Computed values

When the (101̄7) surface plane of K₄CdAs₂ (potassium cadmium arsenide) in R3̄m is calculated with r²SCAN+rVV10, the surface energy is 0.3 J/m2. We ran r2SCAN on the (011) surface of SrPb2O3 in Pnma and found that its surface energy is 0.4 J/m2. When the (01-15) surface of Zr2Zn3Ga in R-3m is calculated with r2SCAN, the surface energy is 1.7 J/m2. We ran r2SCAN on the intermetallic TiW₇ (211) surface in Im3̄m and found that its surface energy is 3.6 J/m2. When the (1-10) surface of Mg16Sn8Ge8BiP31 in P1 is calculated with r2SCAN, the surface energy is 0.8 J/m2. When the (110) surface plane of K₄HfTe₄ (potassium hafnium telluride) in P4₂/nmc is calculated with r²SCAN+rVV10, the surface energy is 0.2 J/m2. We ran r2SCAN on the (101) surface plane of Ba₂MnTe₃ (barium manganese telluride) in Pnma and found that its surface energy is 0.4 J/m2. When the Cu₁₆Zn₈Ge₈OS₃₁ (100) surface in Cm is calculated with r2SCAN (remark: perhaps lowered by a distortion), the surface energy is 0.6 J/m2. When the fcc rhenium (111) surface is calculated with r2SCAN, the surface energy is 2.6 J/m2. We ran r2SCAN on the (100) surface of rock-salt SrSe in Fm-3m and found that its surface energy is 0.4 J/m2. We ran r2SCAN on the (111) surface of Cu16Cd7SnSi8Se24S8 in Cm and found that its surface energy is 0.4 J/m2. When the La₅Si₃O₁₃ (101̄0) surface in P6₃/m is calculated with r2SCAN, the surface energy is 0.5 J/m2. We ran r2SCAN on the (101̄1) surface plane of PrPt₄B (praseodymium platinum boride) in P6/mmm and found that its surface energy is 1.6 J/m2. When the (101̄2) surface plane of Ta₃V₇Si₆ (tantalum vanadium silicide) in P6̄2m is calculated with r2SCAN, the surface energy is 2.4 J/m2. We ran r2SCAN on the (11-24) surface of ZrTiAl in P63/mmc and found that its surface energy is 1.9 J/m2. We ran r²SCAN+U+rVV10 on the (201̄) surface plane of Cu₂VO₃(PO₄) in Cm and found that its surface energy is 0.7 J/m2. When the (110) surface plane of TiSn₂O₆ (titanium tin oxide) in P4̄2₁m is calculated with r2SCAN, the surface energy is 1.0 J/m2. When the (100) surface plane of NdSmTe₃ (neodymium samarium telluride) in Pnma is calculated with r²SCAN+rVV10, the surface energy is 0.7 J/m2. We ran r2SCAN on the (71-2) surface of Cu2HgIn2S5 in Cm and found that its surface energy is 0.5 J/m2. We ran r2SCAN on the intermetallic Fe₄Ni₃ (221) surface in P1̄ and found that its surface energy is 2.3 J/m2. When the (012) surface plane of TlHgCl₃ (thallium mercury chloride) in Pnma is calculated with r²SCAN+rVV10, the surface energy is 0.3 J/m2. When the (10-10) surface of Zr6CuBi2 in P-62m is calculated with r2SCAN, the surface energy is 1.4 J/m2. We ran r2SCAN on the (011̄) surface plane of Ca₄HfN₄ (calcium hafnium nitride) in P1̄ and found that its surface energy is 1.1 J/m2. When the ordered Mg₀.₁₂₅Cd₀.₈₇₅BeSi₂As₄ (121) surface in I4̄ is calculated with r2SCAN (remark: may be polar), the surface energy is 0.8 J/m2. We ran r2SCAN on the intermetallic Fe₅Ir₃ (201) surface in Cmmm and found that its surface energy is 2.7 J/m2. We ran r2SCAN on the chalcopyrite cadmium germanium phosphide (001) surface in I4̄2d and found that its surface energy is 0.8 J/m2. We ran r2SCAN on the intermetallic MnCo₈ (110) surface in I4/mmm and found that its surface energy is 2.3 J/m2. When the barium squarate (100) surface in I4/mcm is calculated with r²SCAN+rVV10, the surface energy is 0.4 J/m2. When the Er₄Sb₃Se (001) surface in I4/mmm is calculated with r²SCAN+rVV10, the surface energy is 0.8 J/m2. We ran r²SCAN+rVV10 on the Ag₁₆AuSn₇Te₈S₁₆ (101̄) surface in Cm and found that its surface energy is 0.4 J/m2. We ran PBEsol on the (001) surface plane of Zr₄AlC₂ (zirconium aluminum carbide) in Cmcm and found that its surface energy is 1.9 J/m2. We ran r²SCAN+rVV10 on the (11-22) surface of SrAl5 in P6/mmm and found that its surface energy is 1.0 J/m2.